DFT results

[PBEsol] ordered Na0.5Li0.5NbO3 (space group R3): mean high-frequency relative permittivity = 4.242, directionally averaged long-wavelength refractive index = 2.060, optical birefringence (extraordinary minus ordinary) = -0.423
[r2SCAN] rutile-type SiO2, (001) facet, slab thickness = 6.7 Å: average distance from each atom to its closest neighbor = 1.699 Å, separation of the film's two opposite outermost atomic planes = 5.585 Å, shortest nearest-neighbor distance = 1.651 Å
[PBEsol] ordered Mo0.5W0.5Co2 (space group F-43m), neutral antisite Co on the Mo sublattice (CoMo), supercell size: 24 atoms, reference: pure elements: energy of formation = 0.6 eV
[PBEsol] ordered Ba0.5Sr0.25Ca0.25TiO3 (space group I4/mmm): electron band mass = 0.52 m0
[LDA] NiAs-type CuSn (space group P6_3/mmc), (10-10) facet, slab thickness = 10.7 Å: mean density of states in a window of roughly ±0.2 eV centred on EF = 0.484 states/eV per atom
[MS2] Li4SO (space group P4/mmm) (remark: doubtful: the cell and its end members may not have kept one structure): ΔH_mix relative to Li2O (Fm-3m) and Li2S (Fm-3m) = 124.7 meV/atom
[PET-OMAD-S (machine-learned potential)] Al2Ga4P5N (space group C2), neutral Ga monovacancy (VGa) (next to 4 P), supercell size: 36 atoms, reference: pure elements: energy of formation = 4.0 eV
[PBEsol] Ga2AlP2Sb (space group P3m1), (11-20) surface, 4.1 Å film: ionization potential = 5.5 eV